Crystal	System	Functional	Remark	Result
hydroxyl-covered α-Al₂O₃(11̄02) with terminal OH at 4.1/nm² and bridge-bonded OH at 4.1/nm²	band of the bend of OH bonded to three Al (the 2nd highest in wavenumber of 4 such; one mode per cell) at the reacting site after the step O-H* + SiMe3(NMe2) → O-SiMe3* + HNMe2, 1.2 nm² surface cell	DFT-PBEsol	not checked against measurements; the product may have lower forms; rough, from few k-points	I_IR per cell (in-plane, x + y) 230 km/mol
zircon-type hafnium(IV) silicate	interstitial hydrogen complexed with boron replacing silicon, charge +1, spin 1/2, about C1 symmetry, nucleus: O with 1 B at 1.41 Å and 2 Hf at 2.17 to 2.28 Å, 2.44 Å from the atom with the most spin	DFT-HSE06	-	atomic p spin population ρ_p (PAW sphere) 0.062 electrons